First-principles data

La3ZnCdSn2 (Imm2); AM05 (remark: doubtful: the cell and its end members may not have kept one structure); alloy formation enthalpy from the Immm parent compounds La3Zn2Sn2 and La3Cd2Sn2 3.187 meV per atom